PBE+D4 predicts that a sheet of MgCd3I8 (remark: doubtful: it includes the strain energy of another functional's geometry) has a ΔE_mix vs. isostructural 2D CdI2 and 2D MgI2 of 3.056 meV/atom.